{"compound": "cubic SiC", "space_group": "F4̄3m", "system": "S_C substitutional defect at a 30° Shockley partial with C core, Burgers vector 1/6⟨112⟩, line along ⟨110⟩, glide plane (111), core structure: glide set, with its core atoms paired along the line, one defect per 12.3 Å of line", "method": "DFT-r2SCAN", "distance from S to its nearest atom (at the core, charge +1) [Å]": 2.08, "Löwdin charge of S (at the core, charge +1) [e]": -0.10, "Hirshfeld moment of S (at the core, charge +1) [μB]": 0.01, "distance of its best site from the core's centre (charge +1) [Å]": 0.5, "excess Voronoi volume of its best site in the clean core (charge +1) [%]": -4.2}